Computed values

Task: estimate the DFT (r2SCAN) result for PdPbF6 (space group R-3) (+2% biaxial strain in the (0001) plane, other dimensions held).
Answer: strain energy Es 1.150 meV per atom and average in-plane stress (σxx + σyy)/2 (tensile > 0) 0.536 GPa

Task: estimate the DFT (r2SCAN) result for Sr2PbS3 (space group P-3m1).
Answer: min. optical phonon freq. at Γ (imag. as negative) 43.35 cm-1 and phonon thermal conductivity κph in the plane normal to c at 300 K 1.993 W/m-K